Computed values

- ordered Bi2S1.5Te1.5 [#10]: r2SCAN+D3(BJ) formation energy -0.3 eV per atom
- KBaZrNbO6 [F-43m]: DFT (PBEsol) volume 14 Å³ per atom
- LiMnGeO4 [#11]: PBE+U largest spin moment on one atom 3.870 μB
- Ba2Ca2Fe2Al3 [#194]: DFT (PBE) volume 27 Å³ per atom
- MgNiCr4O8 [#216], under biaxial strain of +3.6% in the (111) plane, other dimensions fixed: PET-OMat-S (machine-learned potential) energy relative to the unstrained cell 31.84 meV/atom, mean in-plane stress, positive in tension 11.95 GPa
- Ga2TeSe [P63mc]: vdW-DF-C09 volume 28 Å³ per atom
- BiRuFe2O6 [#146]: DFT (PBE) formation energy -1.1 eV per atom
- KLaHf2O6 [#25]: PBE0@PBE calculated band gap 6.4 eV